Computed values

According to HSE06, W on Hf's site in HfO2 (Pca21) (charge +1, spin 1/2, about C1 symmetry, nucleus: Hf with 7 O at 2.03 to 2.26 Å, 3.47 Å from the atom with the most spin) (remark: the electron may be partly the host's own) has an atomic spin population (Voronoi partitioning) of 0.002 electrons and a d-projected spin magnetization within the atom's PAW sphere of 0.001 electrons.

According to DD-PBE0 on HSE06 geometries, Cl on C's site next to vanadium (V, which isn't a vacancy) on Si's site in 4H-SiC (P63mc) (4H polytype, charge -1, spin 3/2, on the hexagonal site of C and the hexagonal site of Si, about Cs symmetry, nucleus: V with 3 C at 1.99 to 2.00 Å and 1 Cl at 2.34 Å, part of the defect and with the most spin) has an atomic spin population (Voronoi partitioning) of 2.285 electrons.

At the r2SCAN on HSE06 geometries level, the Se(Si)-Pt(Si) associate in Si (silicon) (charge +1, spin 1/2, about C1 symmetry, nucleus: Si with 3 Si at 2.33 to 2.37 Å and 1 Pt at 2.34 Å, 2.34 Å from the atom with the most spin) (remark: sensitive to the k-mesh) shows an atomic spin population (Voronoi partitioning) of 0.185 electrons.